Q: What does HSE06 give for the N_O defect in a-In-Ga-Zn-O with a cation ratio of In:Ga:Zn = 2:1:2 (oxygen position formerly bound to one zinc (1.98 Å) and two indium atoms (2.08, 2.09 Å)) (remark: a learned potential made the glass; not checked against measurements, and a related check on crystals missed; one site in one model)?
A: The reaction energy for filling the oxygen vacancy with ½N$_{2}$ (charge state 0 → -1, Fermi level at the CBM, negative if favorable) is 0.83 eV and the reaction energy for filling the oxygen vacancy with ½N$_{2}$ (charge state +2 → -1, Fermi level at the CBM, negative if favorable) is 1.03 eV.